r2SCAN predicts that Br bound to the Ni vacancy in orthorhombic Ni$_{2}$Si (space group Pnma, no. 62) (the lowest of the inequivalent Ni sites, Br next to 9 Ni and 1 Si, one Si atom moved from its own site to a site of Ni) has a vibrational energy ħω of Br in the fixed host (lowest of three modes) of 19 meV, a vibrational energy ħω of Br in the fixed host (middle of three modes) of 19 meV and a vibrational energy ħω of Br in the fixed host (highest of three modes) of 26 meV.